Calculated properties

DFT-LDA gives cerium-doped tetragonal ZrO₂ (P42/nmc) at 12.5% cation substitution, dopants stacked in consecutive adjacent cation planes normal to the polar structure's c axis (supercell of Zr₂₈Ce₄O₆₄, σij = 0 for all components) (remark: the same calculation in r2SCAN+rVV10 missed its lab check) an orientationally averaged static dielectric constant, clamped cell of 38.5, a smallest eigenvalue of the static εr tensor at zero strain change of 23.4, an intermediate principal static dielectric constant (strain-clamped) of 42.3 and a highest principal static k value at fixed strain of 49.8.

r2SCAN+rVV10 gives Al-doped m-ZrO₂ (P21/c), 6.25 cat% Al, with 1.56% compensating O vacancies (on a (001) polar-phase template at -1% epitaxial strain, in its own energetically favored orientation, one Zr₃₀Al₂O₆₃ quasirandom configuration) (remark: not checked against measurements) an orientationally averaged static dielectric constant, clamped cell of 18.9, a static εzz at fixed strain, z along the film normal, the long axis along z and the twofold axis normal to z of 16.2, an average ion-clamped dielectric constant ε∞ of 4.79, a smallest eigenvalue of the static εr tensor at zero strain change of 15.8, an intermediate principal static dielectric constant (strain-clamped) of 19.9 and a highest principal static k value at fixed strain of 21.0.

DFT (PBEsol) gives HfO₂ in the monoclinic P21/c phase (lattice-matched to the polar phase's (011) plane under +1% biaxial strain, in its own preferred orientation by energy) (remark: not checked against measurements) an orientationally averaged static dielectric constant, clamped cell of 19.9, a static permittivity normal to the film (at fixed strain, with its long axis in the film's plane and its twofold axis at about 45° to the film's normal) of 22.0, an average ion-clamped dielectric constant ε∞ of 5.02, a smallest eigenvalue of the static εr tensor at zero strain change of 14.8, an intermediate principal static dielectric constant (strain-clamped) of 21.9 and a highest principal static k value at fixed strain of 22.8.

r2SCAN meta-GGA gives Te-doped monoclinic ZrO₂ (P21/c) with 12.5% of cation sites substituted (fully relaxed, single Zr₂₈Te₄O₆₄ SQS) an orientationally averaged static dielectric constant, clamped cell of 24.5, a smallest eigenvalue of the static εr tensor at zero strain change of 19.6, an intermediate principal static dielectric constant (strain-clamped) of 24.9 and a highest principal static k value at fixed strain of 29.0.

r2SCAN meta-GGA gives lanthanum-doped ZrO₂ in the polar Pca2_1 phase, La on 6.25% of cation sites with compensating V_O on 1.56% of O sites ((111) film, 0% biaxial strain, one Zr₃₀La₂O₆₃ SQS) (remark: not checked against measurements) an orientationally averaged static dielectric constant, clamped cell of 27.2, an out-of-plane static relative permittivity of the film, strain-clamped of 27.4, an average ion-clamped dielectric constant ε∞ of 4.98, an εaa(0) at fixed strain, a being the long axis of 23.0, a strain-clamped static dielectric constant εbb of 28.5 and an εcc(0) at fixed strain, c being the polar axis of 30.0.

r2SCAN meta-GGA predicts that samarium-doped Hf₀.₅Zr₀.₅O₂ in the polar Pca2_1 phase, Sm on 18.8% of cation sites with compensating V_O on 4.69% of O sites (fully relaxed, single Hf₁₃Zr₁₃Sm₆O₆₁ SQS) (remark: the polar phase is strongly distorted; a more distorted form of the stress-free polar phase is lower) has an orientationally averaged static dielectric constant, clamped cell of 26.2, an εaa(0) at fixed strain, a being the long axis of 21.9, a strain-clamped static dielectric constant εbb of 25.6 and an εcc(0) at fixed strain, c being the polar axis of 31.2.

DFT (PBEsol) predicts that polar orthorhombic (Pca21) Hf0.5Zr0.5O2 with Ca on 3.12% of the cation sites, compensating vacancies on 1.56% of the O sites and uncompensated vacancies on 3.12% of the O sites (stress-free, one quasi-random Zr16Hf15CaO61 cell) (remark: not checked against measurements) has an orientationally averaged static dielectric constant, clamped cell of 25.2, an average ion-clamped dielectric constant ε∞ of 5.86, an εaa(0) at fixed strain, a being the long axis of 21.8, a strain-clamped static dielectric constant εbb of 27.3 and an εcc(0) at fixed strain, c being the polar axis of 26.7.

DFT-LDA gives polar orthorhombic (Pca21) HfO2 with Ce on 18.8% of the cation sites (stress-free, one quasi-random Hf26Ce6O64 cell) an orientationally averaged static dielectric constant, clamped cell of 25.5, an εaa(0) at fixed strain, a being the long axis of 22.1, a strain-clamped static dielectric constant εbb of 26.6 and an εcc(0) at fixed strain, c being the polar axis of 27.8.

DFT (PBEsol) predicts that a perovskite (SrTiO₃)_8 cell with N occupying 2 of the O positions and 1 more left vacant (most favorable arrangement found, cell and ions relaxed, space group P1, pseudo-cubic axes with a ≤ b ≤ c, monodomain fixed-strain response at 0 K) (remark: the same calculation in r2SCAN+rVV10 missed its lab check; a very soft mode makes the permittivity uncertain along one axis; functionals disagree on whether it's polar; the cell is polar, so this may be a frozen ferroelectric's response; omits the quantum motion that keeps real SrTiO3 non-polar) has an average static dielectric constant of 220, a static k-value in the a direction of 190, a static dielectric constant along b of 341 and a static permittivity εc of 127.

DFT-LDA gives perovskite CaTiO3 with 4 La for Ca and 4 Ga for Ti in 8 formula units (one quasi-random cell, stress-free, space group P1, pseudocubic axes a ≤ b ≤ c, single domain at 0 K and fixed strain) (remark: the same calculation in r2SCAN+rVV10 missed its lab check; the perovskite cell's tilts and polarity may come from its cation order; r2SCAN+rVV10 overestimates undoped CaTiO3's permittivity) an average static dielectric constant of 52.2, a static k-value in the a direction of 53.1, a static dielectric constant along b of 64.6 and a static permittivity εc of 38.7.

r2SCAN+rVV10 with PBEsol's Born charges and ε∞ gives the 4-formula-unit SrTiO₃ perovskite supercell with 3 Ba substituted for Sr (lowest arrangement found, (001) film at -2% biaxial strain, space group P4mm, pseudocubic axes a ≤ b, single domain at 0 K and fixed strain) (remark: this method missed its lab check; for one orientation of the dopants; the cell is polar, so this may be a frozen ferroelectric's response; omits the quantum motion that keeps real SrTiO3 non-polar) an average static dielectric constant of 110, a static relative permittivity along the film normal of 24.9, a static k-value in the a direction of 153, a static dielectric constant along b of 153 and a static permittivity εc of 24.9.

HSE06 hybrid DFT predicts that Yb-doped m-HfO₂ (P21/c), 6.25 cat% Yb, with 1.56% compensating O vacancies (fully relaxed, single Hf₃₀Yb₂O₆₃ SQS) has an orientationally averaged static dielectric constant, clamped cell of 16.7, a smallest eigenvalue of the static εr tensor at zero strain change of 14.3, an intermediate principal static dielectric constant (strain-clamped) of 17.3 and a highest principal static k value at fixed strain of 18.6.

r2SCAN meta-GGA predicts that polar orthorhombic (Pca21) ZrO₂ with Ga on 6.25% of the cation sites and F on 3.12% of the anion sites (fully relaxed, single Zr₃₀Ga₂O₆₂F₂ SQS) has an orientationally averaged static dielectric constant, clamped cell of 25.8, an εaa(0) at fixed strain, a being the long axis of 21.3, a strain-clamped static dielectric constant εbb of 27.6 and an εcc(0) at fixed strain, c being the polar axis of 28.4.

DFT-LDA predicts that t-phase Hf₀.₅Zr₀.₅O₂ (space group P42/nmc) with 6.25 cation% La and 6.25 cation% Ta (on a (001) polar-phase template at 0% epitaxial strain, in its own energetically favored orientation, one Hf₁₄Zr₁₄La₂Ta₂O₆₄ quasirandom configuration) (remark: the same calculation in r2SCAN+rVV10 missed its lab check) has an orientationally averaged static dielectric constant, clamped cell of 50.6, a static κ normal to the film at fixed strain, in-plane fourfold axis of 52.3, a smallest eigenvalue of the static εr tensor at zero strain change of 21.5, an intermediate principal static dielectric constant (strain-clamped) of 49.6 and a highest principal static k value at fixed strain of 80.8.

r2SCAN meta-GGA gives Ti-doped monoclinic ZrO₂ (P21/c) with 12.5% of cation sites substituted (on a (111) polar-phase template at 0% epitaxial strain, in its own energetically favored orientation, one Zr₂₈Ti₄O₆₄ quasirandom configuration) (remark: not checked against measurements; the monoclinic phase is strongly distorted) an orientationally averaged static dielectric constant, clamped cell of 31.4, an εr,⊥ (static, clamped), long axis ~55° and twofold axis ~55° to the film's normal, normal within its acute angle of 28.4, an average ion-clamped dielectric constant ε∞ of 5.02, a smallest eigenvalue of the static εr tensor at zero strain change of 18.9, an intermediate principal static dielectric constant (strain-clamped) of 32.1 and a highest principal static k value at fixed strain of 43.1.

r2SCAN+rVV10 gives tetragonal (P42/nmc) Hf₀.₅Zr₀.₅O₂:In with In at a cation-site fraction of 12.5% and compensating V_O at an O-site fraction of 3.12% (fully relaxed, single Hf₁₄Zr₁₄In₄O₆₂ SQS) (remark: this method missed its lab check; the cell is held, and may deform if free; linear only in small fields; functionals disagree widely) an orientationally averaged static dielectric constant, clamped cell of 54.6, a smallest eigenvalue of the static εr tensor at zero strain change of 20.0, an intermediate principal static dielectric constant (strain-clamped) of 65.3 and a highest principal static k value at fixed strain of 78.4.

r2SCAN+rVV10 with PBEsol's Born charges and ε∞ gives the 4-formula-unit SrTiO₃ perovskite supercell with 1 Ba substituted for Sr ((111) film at +2% biaxial strain, space group Pm, pseudocubic axes a ≤ b ≤ c, single domain at 0 K and fixed strain) (remark: this method missed its lab check; for one orientation of the dopants; the cell is polar, so this may be a frozen ferroelectric's response; omits the quantum motion that keeps real SrTiO3 non-polar) an average static dielectric constant of 79.0, a static relative permittivity along the film normal of 68.6, a static k-value in the a direction of 61.3, a static dielectric constant along b of 87.9 and a static permittivity εc of 87.9.

r2SCAN+rVV10 with PBEsol's Born charges and ε∞ predicts that SrHfO₃ perovskite (2 Y_Hf + 1 O vacancy per 8 f.u.) (most stable configuration found, fully relaxed, Pm symmetry, pseudocubic a ≤ b ≤ c, clamped single-domain values at 0 K) (remark: this method missed its lab check) has an average static dielectric constant of 26.8, a static k-value in the a direction of 31.3, a static dielectric constant along b of 24.5 and a static permittivity εc of 24.7.

r2SCAN+rVV10 gives lanthanum-doped Hf₀.₅Zr₀.₅O₂ in the polar Pca2_1 phase, La on 6.25% of cation sites with compensating V_O on 1.56% of O sites ((001) film, +2% biaxial strain, one Hf₁₅Zr₁₅La₂O₆₃ SQS) (remark: not checked against measurements) an orientationally averaged static dielectric constant, clamped cell of 26.3, an out-of-plane static relative permittivity of the film, strain-clamped of 27.5, an average ion-clamped dielectric constant ε∞ of 4.84, an εaa(0) at fixed strain, a being the long axis of 22.4, a strain-clamped static dielectric constant εbb of 29.0 and an εcc(0) at fixed strain, c being the polar axis of 27.5.

r2SCAN+rVV10 with PBEsol's Born charges and ε∞ gives a Ruddlesden-Popper Sr₄Ti₃O₁₀ supercell (2 f.u.) containing 2 La on the Sr sublattice and 2 Al on the Ti sublattice (lowest arrangement found, stress-free, space group C2, the ideal Ruddlesden-Popper cell's axes a ≤ b, single domain at 0 K and fixed strain) (remark: this method missed its lab check; functionals disagree on whether it's polar) an average static dielectric constant of 41.4, a static k-value in the a direction of 50.2, a static dielectric constant along b of 50.2 and a static permittivity εc of 23.8.

DFT (PBEsol) predicts that polar o-ZrO₂ with 25% of the cations replaced by Ti (fully relaxed, single Zr₂₄Ti₈O₆₄ SQS) has an orientationally averaged static dielectric constant, clamped cell of 37.2, an εaa(0) at fixed strain, a being the long axis of 28.3, a strain-clamped static dielectric constant εbb of 43.6 and an εcc(0) at fixed strain, c being the polar axis of 39.6.

DFT-LDA gives Si-doped m-ZrO₂ (P21/c, 12.5% of cation sites) with layer-by-layer dopant filling of adjacent cation planes normal to the polar phase's c axis (supercell of Zr₂₈Si₄O₆₄, σij = 0 for all components) (remark: the monoclinic phase is strongly distorted) an orientationally averaged static dielectric constant, clamped cell of 19.7, a smallest eigenvalue of the static εr tensor at zero strain change of 16.8, an intermediate principal static dielectric constant (strain-clamped) of 19.1 and a highest principal static k value at fixed strain of 23.4.

DFT (PBEsol) gives Pca2₁ ZrO₂ ((111) epitaxial film, in-plane biaxial strain +1%) (remark: not checked against measurements) an orientationally averaged static dielectric constant, clamped cell of 27.5, an out-of-plane static relative permittivity of the film, strain-clamped of 26.9, an average ion-clamped dielectric constant ε∞ of 5.52, an εaa(0) at fixed strain, a being the long axis of 23.3, a strain-clamped static dielectric constant εbb of 30.4 and an εcc(0) at fixed strain, c being the polar axis of 28.9.

r2SCAN meta-GGA gives monoclinic (P21/c) ZrO2 with Ni on 3.12% of the cation sites and compensating vacancies on 1.56% of the O sites (stress-free, one quasi-random Zr31NiO63 cell) an orientationally averaged static dielectric constant, clamped cell of 19.8, a smallest eigenvalue of the static εr tensor at zero strain change of 16.6, an intermediate principal static dielectric constant (strain-clamped) of 20.7 and a highest principal static k value at fixed strain of 22.0.